Calculated properties

| formula | space group | case | functional | remark | result |
|---|---|---|---|---|---|
| Cl adatom overlayer on Rh(111) | - | surface cell area 1.01 nm² | rev-vdW-DF2 | - | mean formation energy per adsorbate (1.0 per nm², against Cl2(g)) -2.19 eV; mean formation energy per adsorbate (3.0 per nm², against Cl2(g)) -2.18 eV; mean formation energy per adsorbate (4.0 per nm², against Cl2(g)) -2.17 eV; mean formation energy per adsorbate (6.0 per nm², against Cl2(g)) -2.05 eV; mean formation energy per adsorbate (7.0 per nm², against Cl2(g)) -1.99 eV; mean formation energy per adsorbate (7.9 per nm², against Cl2(g)) -1.89 eV |
| CH2F2 on the bare tungsten (110) surface | - | non-dissociative adsorption, θ = 0.88 nm⁻² | r²SCAN+rVV10 | - | net Bader charge on the adsorbate -0.06 e; work function change on adsorption -0.74 eV |
| V_O with added N near the a-HfO2/a-InGaZn4O7 interface | - | within non-crystalline InGaZn4O7, 0.9 Å from interface no. 2 | r2SCAN meta-GGA | one site in one model; a nearby site is lower; a lower state of another sort isn't counted; a lower structure may be missing; includes a wider rearrangement of the stack; not checked against measurements | binding energy (positive if bound) relative to a free N atom (charge +2 before and after) 5.08 eV; binding energy (positive if bound) relative to a free N atom (Fermi level at the VBM of amorphous InGaZn4O7) 7.51 eV |
| amorphous InGaZnO4 with a low mass density of 4.75 g cm⁻³ | - | In atom (with a share of the trapped electrons; neighbours O at 2.04, 2.10 and 2.10 Å; nearest metal Zn at 2.79 Å; 1.73 Å from the defect) at an O vacancy (charge 0; the missing O was bonded to 2 In and 1 Ga; nearest metals In at 1.7 Å, Ga at 1.7 Å, In at 1.8 Å, Zn at 3.4 Å and In at 3.8 Å) | r²SCAN ΔSCF | not checked against measurements; a learned potential made the glass | core-level In 3d binding-energy shift (relative to its element's mean in the defect-free film) -0.18 eV |
| isolated neutral Li–Pt atom pair | - | lowest state found, E(AB) − E(A) − E(B) | scalar-relativistic LDA | not checked against measurements | interaction energy (0.4 Å apart) 726.2 eV; interaction energy (0.45 Å apart) 518.5 eV; interaction energy (0.5 Å apart) 377.2 eV; interaction energy (0.6 Å apart) 209.5 eV |
| Si dangling bond (backed by three O) near the interface of SiO2 on Si(001) under 1.5% biaxial compression | - | within non-crystalline SiO2, 3.3 Å from interface no. 2 | HSE06 hybrid DFT | one site in one model; one charge is only metastable; this method missed its lab check | transition level above valence band of amorphous SiO2 (0/-1) 5.39 eV; transition level below conduction band of amorphous SiO2 (0/-1) 2.08 eV |
| isolated neutral As–La atom pair | - | lowest state found, E(AB) − E(A) − E(B) | scalar-relativistic PBE0 | not checked against measurements | interaction energy (0.7 Å apart) 880.8 eV; interaction energy (0.8 Å apart) 529.2 eV; interaction energy (0.9 Å apart) 329.1 eV; interaction energy (1 Å apart) 214.1 eV; interaction energy (1.1 Å apart) 143.4 eV; interaction energy (1.2 Å apart) 96.95 eV |
| Ge (germanium) | P6_3/mmc | Sn_Ge at the (0001) I3 (T2) stacking fault, q = 0 | PBEsol on rescaled r²SCAN geometries (VASP) | not checked against measurements | segregation energy (on the site nearest the fault plane, negative if bound) 0.009 eV |
| rutile-type TiO2(110) slab with 7.8 HCl per nm² adsorbed on its originally bare surface | - | removal of one surface atom as H2O(g), 1.15 nm² surface cell | r²SCAN+rVV10 | not checked against measurements; a rebuilt layer, which a real surface needn't reach; an upper bound; sensitive to the slab's thickness | removal energy (at the easiest site found, with any ligands taken from the surface) 0.84 eV |
| H/AlN(0001), with the reaction site excluded from the H coverage | - | reaction Ga(CH3)3(g) + NH2* → NH(Ga(CH3)2)* + CH4(g) (exchange with a surface group; the two bonds swap partners) at a surface Al atom, 0.75 ML H coverage, H on an adjacent Al, 1.00 nm² surface cell | r²SCAN+rVV10 | the surface rearranged as it relaxed | zero-point correction to the activation barrier (from the adsorbed state) -0.10 eV; zero-point correction to the transition-state energy (relative to the separated reactants) -0.06 eV; zero-point correction to the adsorption energy before reaction 0.04 eV; zero-point correction to the reaction energy (from the separated reactants to the separated products) 0.00 eV |
| bare Ru(0001) slab | - | C atom (in C5H7O2; bonded to O and 2 C, and to Ru of the surface) of the adsorbed product of the step Cu(acac)2 → Cu(acac)* + acac*, 0.99 nm⁻² coverage | r²SCAN on r²SCAN+rVV10 geometries | the product may have lower forms | Bader charge of C (ground state) 0.67 e; Bader charge of C (with the core hole, counting its charge) -0.47 e; adsorbate's gain of Bader electrons with the core hole (which overstates the charge transfer) 0.95 |
| α-gallium nitride | - | Cr-for-Ga substitution, total spin moment of 3 μB in the 0 charge state and 4 μB in the -1 charge state | r2SCAN meta-GGA | one charge would lose its carrier to a band; this method missed its lab check | transition level above valence band (0/-1) 2.72 eV; transition level below conduction band (0/-1) -0.35 eV |
| H2S/NiSi(010), clean surface, Pnma setting (b shortest) | - | non-dissociative adsorption, θ = 0.89 nm⁻² | r²SCAN+rVV10 | not checked against measurements; the thin slab distorts; the surface is metastable, as it has a lower form; at best metastable, as a reacted form is lower in r2SCAN+rVV10; a bond of the surface opens | adsorption energy (negative if bound) -1.12 eV |
| beta-silicon nitride | P6_3/m | defect pair of a vacancy on the Si sublattice and H at an interstitial site, charge -3, Cs symmetry, local vibrational mode: the highest of 2 found about its light atoms, mainly a stretch of N-H | r2SCAN meta-GGA | - | anharmonic fundamental wavenumber (along this mode alone) 3075 cm-1; anharmonic first-overtone wavenumber 5947 cm-1; anharmonic fundamental wavenumber (with D in place of H) 2287 cm-1; anharmonic H/D wavenumber ratio 1.344; anharmonic change of the wavenumber (from the harmonic one) -5.8 % |
| OH-covered Cu2O(100) (5.6 bridging OH per nm²), a model for native Cu oxide | - | reaction [C6H6N]* + Ru(EtCp)2 → EtCp* + [C6H6N]Ru(EtCp) (Ru(EtCp)2 = bis(ethylcyclopentadienyl)ruthenium) at a full inhibitor layer of aniline (bound by aniline + OH* → C6H6N* + H2O; 4.2 per nm²), less one molecule per cell,, 1.43 nm² surface unit cell, gas-phase pressure of 10 Pa | transition-state theory on rev-vdW-DF2//r²SCAN+rVV10 | not checked against measurements; a surface atom is drawn up, over an unknown barrier; from a constrained structure, not a true saddle; with estimated vibrations | log10 of the rate constant of the reaction from the adsorbed state in s⁻¹ (250 °C) -34.0 |
| zinc-blende ZnSe | F-43m | Si at an interstitial site | HSE06 hybrid DFT | a lower state may be missing; a charge may not be stable; this method missed its lab check on levels | emission width at 300 K (hole capture at charge +1) 0.50 eV |
| the reaction dmap* + CH3OH* → Hdmap* + CH3O* on Ni(111) | - | Hdmap: 1-dimethylamino-2-propanol, dmap: 1-dimethylamino-2-propoxide | harmonic transition-state theory on optB88-vdW//rev-vdW-DF2 | the same calculation in rev-vdW-DF2 missed its lab check on barriers | log10 of the forward rate constant in s⁻¹ (200 °C, per site at unit coverages) 8.1; log10 of the forward rate constant in s⁻¹ (300 °C, per site at unit coverages) 8.7; log10 of the forward rate constant in s⁻¹ (400 °C, per site at unit coverages) 9.2; log10 of the backward rate constant in s⁻¹ (300 °C, per site at unit coverages) 10.6 |
| 4H-SiC (P63mc) with Ga on 2.78% of the Si sites (1.3×10²¹ cm⁻³) | - | periodic array of neutral dopants, site beside 4 C (hexagonal), at the undoped r2SCAN lattice, site symmetry 3m, no spin-orbit coupling | HSE06 on r²SCAN geometries | not checked against measurements; another form is close in energy, and other methods may prefer it | dopant scattering potential for holes (rms matrix element times cell volume, between states 0.79 Å⁻¹ apart and 0.27 eV from the band edge) 110 eV Å³ |
| α-cristobalite SiO2(101) with a single-silanol density of 4.9 nm⁻² | - | band of the O-H stretch of OH bonded to Hf (the highest in wavenumber of 3 such; one mode per cell) at the reacting site before the step Hf-O-H* + HfCl4 → Hf-O-HfCl3* + HCl (earlier: HfCl4 binds at O-H and loses Cl as HCl, then H2O replaces the grafted group's Cl with OH, releasing HCl (three times)), cell area 1.6 nm² | DFT (PBEsol) | - | mean length of the stretching bonds 0.964 Å |
| the reaction Mo(OH)* → MoO* + H* on Mo(111) | - | - | RPBE//rev-vdW-DF2 | this method puts whole depositions too far uphill | reaction energy (each species adsorbed separately) -0.49 eV |
| Si(100)-(2×1) with a monolayer of hydrogen (one H on every dimerized Si) | - | reaction Si-H* + SiMe3(NHSiMe3) → Si-SiMe3* + SiMe3(NH2) (ligand exchange on a hydrogen-ended surface), 1.18 nm² supercell | rev-vdW-DF2//r²SCAN+rVV10 | not checked against measurements | adsorption energy before reaction (negative if bound) -0.52 eV; reaction energy (from the separated reactants to the separated products) 0.18 eV; reaction energy (from the separated reactants to the adsorbed products, before desorption) -0.21 eV; desorption energy of the gaseous product 0.39 eV |
| heterostructure of Al2O3 on 4H-SiC with (0001) substrate orientation | - | Si atom (bonded to 1 H at 1.48 Å and 3 C at 1.88 Å; 0.9 Å into the 4H-SiC from the interface at the Si face (0001) of 4H-SiC) in a stack | PBEsol ΔSCF on HSE06 geometries | atoms' shifts narrowly missed their lab check; one small model of the interface; the frozen core made Si's shifts 12% too large in test molecules | core-level Si 2p binding-energy shift (relative to the mean line inside the 4H-SiC) -0.18 eV; initial-state part of the Si 2p shift (relative to the mean line inside the 4H-SiC) -0.35 eV; final-state (screening) part of the Si 2p shift (relative to the mean line inside the 4H-SiC) 0.17 eV |
| the reaction AlH(CH3)2* → Al(CH3)2* + H* on Al-terminated θ-CuAl2(001) precovered with 21.9 Cu per nm² | - | 1.46 nm² cell | harmonic transition-state theory on r²SCAN+rVV10//rev-vdW-DF2 | the same calculation in rev-vdW-DF2 missed its lab check on clean surfaces' barriers; the layer has a lower arrangement that the search missed; the barrier may be too high, as the path starts above the reactants' lowest state; the surface itself rearranges; counts from the reactant's rearranged layer; the layer is metastable | log10 of the reaction probability per collision from the gas (300 °C) 0.0 |
| nitrogen incorporated in place of oxygen in an amorphous oxide of In, Ga and Zn in the atomic ratio 1:2:1 | - | site: O, original bonds: O–Ga 1.82 Å, O–Ga 1.85 Å, O–Ga 2.09 Å | HSE06 hybrid DFT | a learned potential made the glass; not checked against measurements, and a related check on crystals missed; the RPA puts such levels lower in energy; one site in one model; includes a lasting rearrangement of the glass | transition level below conduction band (+1/-1) 0.55 eV |